Computed values

HSE predicts that a missing tantalum atom (VTa) in monoclinic lanthanum orthotantalate has a (3+/2+) level relative to the valence band maximum of 1.26 eV.
r2SCAN+SOC gives orthorhombic Rh2CoSe2 [Ibam, no. 72] a m_orb(Co) for M ∥ b of 0.043 Bohr magnetons and a m_orb(Rh) for M ∥ b of 0.007 Bohr magnetons.
r2SCAN+SOC gives Ni13Ir3 [Amm2] a MCA constant of 0.22 MJ/m³ and a magnetocrystalline energy of 0.016 meV per magnetic atom.
r2SCAN+SOC gives orthorhombic Zn3Fe5 [Cmmm, no. 65] a MCA constant of 0.66 MJ/m³, a magnetocrystalline energy of 0.082 meV per magnetic atom, an anisotropy field B_a of 1.1 T, a hardness parameter κ of 0.60 and an upper limit of the energy product of 457 kJ/m³.